r²SCAN+U gives UK3Ge2O8 (P-3m1) an electrons per atom (filled shells, Ge 4s) of 0.6, a band centre from the valence band top (filled shells, Ge 4s) of -7.13 eV, an electrons per atom (filled shells, Ge 4p) of 1.0, a band centre from the valence band top (filled shells, Ge 4p) of -3.85 eV, an electrons per atom (filled shells, O 2p) of 4.9 and a band centre from the valence band top (filled shells, O 2p) of -2.42 eV. r²SCAN+U predicts that CuAg2F4 (Cmmm) has an electrons per atom (filled shells, Ag 4d) of 9.9, a band centre from the valence band top (filled shells, Ag 4d) of -1.37 eV, an electrons per atom (filled shells, Cu 3d) of 9.1, a band centre from the valence band top (filled shells, Cu 3d) of -4.08 eV, an electrons per atom (filled shells, F 2p) of 5.7 and a band centre from the valence band top (filled shells, F 2p) of -4.32 eV. r²SCAN+rVV10 gives C10S2Cl6 (Pc) an electrons per atom (filled shells, C 2p) of 2.8, an electrons per atom (filled shells, S 3p) of 3.9, a band centre from the valence band top (filled shells, S 3p) of -4.42 eV, an electrons per atom (filled shells, Cl 3p) of 5.0 and a band centre from the valence band top (filled shells, Cl 3p) of -4.26 eV. DFT-r2SCAN gives AuPdLa6 (I4/mmm) an electrons per atom (filled shells, Au 5d) of 9.5 and a band centre from the Fermi level (filled shells, Au 5d) of -4.96 eV. DFT-r2SCAN gives Lu2(CN2)3 (R-3c) an electrons per atom (filled shells, N 2p) of 3.9 and a band centre from the valence band top (filled shells, N 2p) of -3.10 eV. DFT-r2SCAN predicts that Zr3Lu4O12 (P-1) has an electrons per atom (filled shells, O 2p) of 4.9 and a band centre from the valence band top (filled shells, O 2p) of -2.05 eV. DFT-r2SCAN predicts that SnGa6Zn2 (P4/mmm) has an electrons per atom (filled shells, Sn 5s) of 1.8, a band centre from the Fermi level (filled shells, Sn 5s) of -6.64 eV, an electrons per atom (filled shells, Sn 5p) of 2.7 and a band centre from the Fermi level (filled shells, Sn 5p) of -3.05 eV. DFT-r2SCAN gives Sn4Sc4La5 (I4/m) an electrons per atom (filled shells, Sn 5s) of 1.4, a band centre from the Fermi level (filled shells, Sn 5s) of -7.22 eV, an electrons per atom (filled shells, Sn 5p) of 3.2 and a band centre from the Fermi level (filled shells, Sn 5p) of -1.84 eV. DFT-r2SCAN gives Hf3Rh (P4/mmm) an electrons per atom (filled shells, Hf 5d) of 3.0, a band centre from the Fermi level (filled shells, Hf 5d) of -1.82 eV, an electrons per atom (filled shells, Rh 4d) of 8.3 and a band centre from the Fermi level (filled shells, Rh 4d) of -3.17 eV. r²SCAN+rVV10 gives C16H12O2S9 (P-1) an electrons per atom (filled shells, S 3p) of 3.8 and a band centre from the valence band top (filled shells, S 3p) of -4.79 eV. DFT-r2SCAN gives GaLa2 (Immm) an electrons per atom (filled shells, La 5d) of 2.3, a band centre from the Fermi level (filled shells, La 5d) of -1.35 eV, an electrons per atom (filled shells, La 4f) of 0.1, a band centre from the Fermi level (filled shells, La 4f) of -0.83 eV, an electrons per atom (filled shells, Ga 4s) of 1.2 and a band centre from the Fermi level (filled shells, Ga 4s) of -5.79 eV. DFT-r2SCAN gives Cu2SrBaAs2 (P-3m1) an electrons per atom (filled shells, As 4p) of 4.7 and a band centre from the Fermi level (filled shells, As 4p) of -2.94 eV. DFT-r2SCAN gives VTiCrS4 (Cm) an electrons per atom (filled shells, Cr 3d) of 4.8, a band centre from the valence band top (filled shells, Cr 3d) of -3.20 eV, an electrons per atom (filled shells, Ti 3d) of 2.7, a band centre from the valence band top (filled shells, Ti 3d) of -3.09 eV, an electrons per atom (filled shells, V 3d) of 3.8 and a band centre from the valence band top (filled shells, V 3d) of -1.94 eV. DFT-r2SCAN gives Pd3Y6La (Cmc21) an electrons per atom (filled shells, Pd 4d) of 9.2 and a band centre from the Fermi level (filled shells, Pd 4d) of -3.69 eV. DFT-r2SCAN predicts that Ti4C2As (Cmcm) has an electrons per atom (filled shells, Ti 3d) of 2.9, a band centre from the Fermi level (filled shells, Ti 3d) of -2.49 eV, an electrons per atom (filled shells, C 2p) of 3.4, a band centre from the Fermi level (filled shells, C 2p) of -3.40 eV, an electrons per atom (filled shells, As 4s) of 1.5 and a band centre from the Fermi level (filled shells, As 4s) of -12.06 eV. DFT-r2SCAN gives Al5Co2La (Immm) an electrons per atom (filled shells, Al 3p) of 2.2 and a band centre from the Fermi level (filled shells, Al 3p) of -3.33 eV. DFT-r2SCAN predicts that Al6Ag2Pd (Immm) has an electrons per atom (filled shells, Pd 4d) of 9.3, a band centre from the Fermi level (filled shells, Pd 4d) of -4.44 eV, an electrons per atom (filled shells, Ag 4d) of 9.7, a band centre from the Fermi level (filled shells, Ag 4d) of -6.36 eV, an electrons per atom (filled shells, Al 3p) of 2.2 and a band centre from the Fermi level (filled shells, Al 3p) of -3.38 eV. DFT-r2SCAN predicts that WNbKO6 (Ima2) has an electrons per atom (filled shells, O 2p) of 4.9 and a band centre from the valence band top (filled shells, O 2p) of -2.07 eV. r²SCAN+rVV10 gives AsTeSe4 (C2/m) an electrons per atom (filled shells, As 4s) of 1.9, a band centre from the Fermi level (filled shells, As 4s) of -10.44 eV, an electrons per atom (filled shells, As 4p) of 2.8, an electrons per atom (filled shells, Te 5s) of 1.9, a band centre from the Fermi level (filled shells, Te 5s) of -11.82 eV and an electrons per atom (filled shells, Te 5p) of 3.2. r²SCAN+rVV10 gives C14H11BrO2S (P21) an electrons per atom (filled shells, S 3p) of 3.7, a band centre from the valence band top (filled shells, S 3p) of -3.41 eV, an electrons per atom (filled shells, Br 4p) of 5.0 and a band centre from the valence band top (filled shells, Br 4p) of -2.80 eV. r²SCAN+rVV10 gives C12H18Br2N2O2 (P-1) an electrons per atom (filled shells, N 2p) of 2.7, a band centre from the valence band top (filled shells, N 2p) of -6.28 eV, an electrons per atom (filled shells, Br 4p) of 5.7 and a band centre from the valence band top (filled shells, Br 4p) of -0.39 eV. DFT-r2SCAN gives MnHfB4 (P6/mmm) an electrons per atom (filled shells, Hf 5d) of 3.0, a band centre from the Fermi level (filled shells, Hf 5d) of -4.43 eV, an electrons per atom (filled shells, Mn 3d) of 5.6, a band centre from the Fermi level (filled shells, Mn 3d) of -3.21 eV, an electrons per atom (filled shells, B 2p) of 2.6 and a band centre from the Fermi level (filled shells, B 2p) of -5.60 eV. DFT-r2SCAN gives PbPdLa (P-62m) an electrons per atom (filled shells, Pb 6s) of 1.5, a band centre from the Fermi level (filled shells, Pb 6s) of -8.97 eV, an electrons per atom (filled shells, Pb 6p) of 2.7 and a band centre from the Fermi level (filled shells, Pb 6p) of -2.44 eV. r²SCAN+rVV10 gives Cs4Pa3USe12 (Im-3m) an electrons per atom (filled shells, U 5f) of 2.9, a band centre from the valence band top (filled shells, U 5f) of -1.18 eV, an electrons per atom (filled shells, Se 4p) of 4.4 and a band centre from the valence band top (filled shells, Se 4p) of -2.04 eV.